Simulation summary

Compound & Space group & Theory & D(E) averaged from about 0.2 eV below to about 0.2 eV above E_F [states/eV per atom] & Average band velocity magnitude at E_F [10⁵ m/s] & Unscreened plasma energy averaged over polarisation directions [eV] & Orientation-averaged ρλ product [10⁻¹⁶ Ω m²] & Intraband plasma frequency ω_p (E ∥ ab) [eV] & Drude ħω_p (c-axis component) [eV] \\
\hline
TiZr3 & Pm-3m, #221 & GGA-PBEsol & 1.533 & 4.009 & 6.105 & 5.966 & 6.136 & 6.118 \\